1. Ce2NI3 (space group No. 12): r²SCAN+rVV10 effective mass of electrons along the crystallographic b axis 1.6 m_0, electron m* at 11° relative to the a axis 3.6 m_0, electron effective mass at 11° from c* 9.9 m_0
2. CoAgRbBr4 (space group No. 11): r²SCAN+U+rVV10 me* (2° from [001]) 4.7 m_0, effective mass of electrons along the crystallographic b axis 25 m_0, mn* at 2° to the bc-plane normal 40 m_0
3. TmGdRb2O4 (space group No. 164): r2SCAN me* in the ab plane 0.70 m_0, c-axis electron effective mass 0.76 m_0
4. ScNi2Na3O6 (space group No. 12): r²SCAN+U effective mass of electrons along the crystallographic b axis 1.8 m_0, electron effective mass at 7° from c* 3.8 m_0
5. germanium(II) sulfide (GeS) (space group No. 160): r²SCAN+rVV10 me* in the ab plane 0.35 m_0, c-axis electron effective mass 0.23 m_0
6. Th2O8As2 (space group No. 8): r2SCAN me*[100] 2.4 m_0, effective mass of electrons along the crystallographic b axis 3.4 m_0, effective electron mass along c* 3.8 m_0
7. LiAgGeO3 (space group Pnma): r2SCAN c-axis electron effective mass 0.27 m_0, effective mass of electrons along the crystallographic b axis 0.51 m_0, me*[100] 0.61 m_0
8. KC2N2I (space group No. 12): r²SCAN+rVV10 effective mass of electrons in the [10−1] direction 0.69 m_0, effective mass of electrons along the crystallographic b axis 1.1 m_0, electron m* at 11° relative to [101] 1.8 m_0
9. nickel(II) metaphosphate (NiP2O6) (space group No. 15): r²SCAN+U mn* at 17° to the bc-plane normal 34 m_0
10. IrRb3O2 (space group No. 58): r²SCAN+rVV10 effective mass of electrons along the crystallographic b axis 4.2 m_0, c-axis electron effective mass 35 m_0, me*[100] 38 m_0
11. NbTlCsCl6 (space group No. 15): r²SCAN+rVV10 mn* at 12° to the bc-plane normal 5.3 m_0, me* (12° from [001]) 13 m_0, effective mass of electrons along the crystallographic b axis 16 m_0
12. In2ZnTe3Se (space group No. 1): r²SCAN+rVV10 electron m* at 7° relative to [1−10] 0.14 m_0, electron m* at 10° relative to [111] 0.15 m_0, electron m* at 4° relative to [11−1] 0.22 m_0
13. TiAuF6 (space group No. 2): r²SCAN+U+rVV10 electron m* at 19° relative to [101] 7.3 m_0, electron m* at 14° relative to [10−1] 11 m_0
14. AgBi3O6 (space group P21/c): r2SCAN electron m* at 5° relative to the a axis 0.88 m_0, effective mass of electrons along the crystallographic b axis 0.96 m_0, electron effective mass at 5° from c* 2.1 m_0
15. Sr2B5O9(OH)·H2O (space group P1): r2SCAN mn* at 11° to the bc-plane normal 0.57 m_0, me* (11° from [001]) 0.62 m_0, conduction-band effective mass at 9° to the b direction 0.65 m_0
16. OsLuH5 (space group No. 63): r2SCAN c-axis electron effective mass 0.32 m_0, effective mass of electrons along the crystallographic b axis 1.0 m_0, me*[100] 2.8 m_0
17. PuAgKS3 (space group No. 11): r²SCAN+rVV10 effective mass of electrons in the [101] direction 23 m_0
18. NiLa2TlO6 (space group No. 14): r²SCAN+U effective mass of electrons along the crystallographic b axis 0.64 m_0, electron m* at 6° relative to the a axis 2.3 m_0, electron effective mass at 6° from c* 8.2 m_0
19. BeLi4H6 (space group No. 9): r2SCAN electron m* at 2° relative to [101] 1.1 m_0, electron m* at 3° relative to [10−1] 1.5 m_0, effective mass of electrons along the crystallographic b axis 1.6 m_0
20. C13H10N4 (space group Cc): r²SCAN+rVV10 electron m* at 16° relative to [101] 0.87 m_0, electron m* at 4° relative to [10−1] 3.5 m_0
21. RbLiMnTe2 (space group I-4m2): r²SCAN+rVV10 me* in the ab plane 1.3 m_0, c-axis electron effective mass 16 m_0
22. C6H18B3Cl6N3Si3 (space group No. 161): r²SCAN+rVV10 me* in the ab plane 1.9 m_0, c-axis electron effective mass 1.6 m_0
23. VLi4Te3O12 (space group No. 3): r2SCAN electron effective mass at 5° from c* 4.5 m_0, electron m* at 5° relative to the a axis 31 m_0
24. lanthanum orthotantalate (LaTaO4) (space group No. 15): r2SCAN me* (5° from [001]) 1.1 m_0, effective mass of electrons along the crystallographic b axis 1.9 m_0, mn* at 5° to the bc-plane normal 2.1 m_0
25. Hg3BeSe4 (space group I-42m): r²SCAN+rVV10 me* in the ab plane 0.044 m_0, c-axis electron effective mass 0.066 m_0
26. C7H7NO4S (space group No. 14): r²SCAN+rVV10 mn* at 28° to the bc-plane normal 3.2 m_0, electron m* at 8° relative to [10−1] 11 m_0, effective mass of electrons along the crystallographic b axis 20 m_0
27. C12H28N4O2P2 (space group No. 2): r²SCAN+rVV10 conduction-band effective mass at 7° to the b direction 5.7 m_0, mn* at 9° to the bc-plane normal 22 m_0
28. C10H16B2N2O2 (space group No. 15): r²SCAN+rVV10 effective mass of electrons along the crystallographic b axis 2.2 m_0, c-axis electron effective mass 2.7 m_0
29. C18H16N2O6 (space group No. 2): r²SCAN+rVV10 mn* at 19° to the bc-plane normal 4.1 m_0, conduction-band effective mass at 17° to the b direction 8.7 m_0
30. TaUCaO6 (space group No. 163): r²SCAN+U me* in the ab plane 4.9 m_0, c-axis electron effective mass 15 m_0
31. Ag2NaAsO4 (space group No. 121): r2SCAN me* in the ab plane 0.35 m_0, c-axis electron effective mass 0.34 m_0
32. C24H26N4O6S2 (space group P-1): r²SCAN+rVV10 effective mass of electrons along the crystallographic b axis 6.3 m_0